Compound & Case & Theory & Remark & ¹⁷O C_Q [MHz] & Electric field gradient asymmetry parameter \\
\hline
melt-quenched amorphous InGaZnO4 (quench rate 270 K/ps) & O atom (bonded to 2 In and 1 Ga; 3.18 Å from the defect) at an O vacancy holding two H (charge 0; as two H on metals; the missing O was bonded to 3 Zn; nearest metals Zn at 1.6 Å, Zn at 2.1 Å, Zn at 2.3 Å, Zn at 3.1 Å and In at 3.7 Å) & DFT (r2SCAN) & such values missed their lab check; a learned potential made the glass & 4.36 & 0.55 \\